formula; symmetry; case; method; remark; result; measured
Hf3Fe2Ni; P4/mmm; Pt substituting for Ni, 1 in 4; PBEsol; -; substitution energy E_sub -1.0 eV; -
LaRh2NiB; P2/m; Fe on the Ni site (Fe(Ni)), 1 in 6; PET-OMat-S (machine-learned potential); -; substitution energy E_sub 0.9 eV; -
wurtzite InN; P63mc; Ag substituting for In, 1 in 18; optB88-vdW; -; calculated energy gap between occupied and unoccupied states 0.000 eV; -
Ga5ScN6; C2/m; -; GLLB-SC; -; effective mass of electrons 0.40 m_e; -
LaPdPb; P-62m; (10-10) face, 13.4 Å film; r²SCAN; -; work function 2.9 eV; -
Mg4Pt2PdAu; R-3m; (10-10) surface, 5.2 Å film; r²SCAN+SOC; -; DOS near EF (about ±0.2 eV) 0.321 states/eV per atom; -
SnGe11Si4; P1; neutral Si monovacancy (V(Si)) (site 2 of 4), 32-atom cell; PBEsol; -; DOS near EF (about ±0.4 eV) 0.184 states/eV per atom; -
Mn2FeSn3; Cmmm; -; r²SCAN+rVV10; -; "DOS near EF (about ±0.4 eV) 0.547 states/eV per atom; spin polarization near the Fermi level -11.18 %; largest on-site spin moment 3.433 μ_B"; -
SnPtS4; P-3m1; As on the S site (As(S)) (site 1 of 4), 1 in 24; vdW-DF-cx; doubtful: it includes the strain energy of another functional's geometry; substitution energy E_sub 1.8 eV; -
Nb2Mo2S5Se3; P1; -; r²SCAN; -; DOS near EF (about ±0.4 eV) 0.534 states/eV per atom; -
Cd2ZnSeTe2; Cmc21; -; PET-MAD-S 1.6+D3(BJ) (machine-learned potential); without LO-TO splitting; highest-frequency Γ mode without LO–TO splitting 213 cm^-1; -
In3Ga2Sb5; Cm; neutral Ga self-interstitial (Ga(i)), 30-atom cell, from the pure elements; PBEsol; -; energy of formation 1.2 eV; -
D019 MoIr3; -; La on the Mo site (La(Mo)), 1 in 6; PET-MAD-S 1.6 (machine-learned potential); -; substitution energy E_sub 1.2 eV; -
RuCuAl4; P4/mmm; neutral Cu-on-Ru antisite defect (Cu(Ru)), 24-atom cell, from the pure elements; PBEsol; -; energy of formation 0.1 eV; -
Mg2ScAu4Al; R-3m; neutral Sc monovacancy (V(Sc)), 32-atom cell, from the pure elements; PBEsol; -; energy of formation 2.5 eV; -
Sc4TiSb5; I4/mmm; (100) face, 8.1 Å film; WC; -; work function 3.9 eV; -
In4TeS3; Pm; neutral S monovacancy (V(S)) (site 2 of 3), 32-atom cell, from the pure elements; PBEsol; -; energy of formation 2.2 eV; -
Pt2Ni3B2; C2/m; (110) surface, 8.4 Å film; r²SCAN+rVV10; -; specific surface energy 2.9 J/m^2; -
RuO2; C2/m; (100) face, 6.9 Å film; r²SCAN+rVV10; -; work function 5.8 eV; RuO2 (P42/mnm): work function 5 eV (approximate, electrode)
Mo3Cr4; I4/mmm; (110) face, 8.4 Å film; r²SCAN; -; specific surface energy 3.1 J/m^2; -
CaGa2SiN4; I-42m; -; r²SCAN; -; "calculated largest gap near EF 2.264 eV; calculated energy gap between occupied and unoccupied states 2.264 eV"; -
VFePt2; Pmmn; (100) face, 8.6 Å film; r²SCAN; doubtful; "DOS near EF (about ±0.2 eV) 0.609 states/eV per atom; spin polarization near the Fermi level -47.80 %; largest on-site spin moment 3.136 μ_B"; -
InGaZnO4; R3m; Li on the In site (Li(In)), 1 in 4; r²SCAN; doubtful: the result may have an error that comes from the set-up or the analysis; ⟨dNN⟩ (dopant site, 6-fold coordination) 2.283 Å; -
Mn2CoGe; P4/mmm; -; LDA; -; "DOS near EF (about ±0.4 eV) 1.113 states/eV per atom; spin polarization near the Fermi level 1.59 %; largest on-site spin moment 2.025 μ_B"; -